Calculated properties

Within r2SCAN, Au13Si2 in P-1 is found to have an EFG V_zz (Si) of -1.63 ×10²¹ V/m² and an asymmetry parameter η of the Si EFG tensor of 0.62.

Ba3IrZn in P21/m was studied in r²SCAN+rVV10, where its EFG V_zz (Zn) equals -6.78 ×10²¹ V/m², its asymmetry parameter η of the Zn EFG tensor equals 0.07, its Zn NQCC (absolute value) equals 20.0 MHz and its Zn NQR frequency ν_NQR (highest line) equals 5.99 MHz.